Computed values

At the HISS level, a Ga vacancy near the interface of an Al₂O₃ layer on an In₀.₅Ga₀.₅As(110) substrate (9.1 Å into In₀.₅Ga₀.₅As from interface 2, lower (110) face of In₀.₅Ga₀.₅As against Al₂O₃, site bonded to 4 As) (remark: one site in one model; a metastable level in HSE06; the defect moves or rebonds away from this site; the same calculation in HSE06 missed its lab check) shows a defect transition level (+3/+2) above E_V of In₀.₅Ga₀.₅As of 0.28 eV and a defect transition level (0/-1) above E_V of In₀.₅Ga₀.₅As of 0.68 eV.
According to DFT (r2SCAN), a Ga vacancy near the interface of pseudomorphic In0.5Ga0.5As on InP(001) (5.2 Å into the In0.5Ga0.5As from interface 1, at a site bonded to 4 As) (remark: one site in one model; one charge is only metastable; the same calculation in HSE06 missed its lab check) has a defect transition level (-2/-3) above E_V of In₀.₅Ga₀.₅As of 0.39 eV.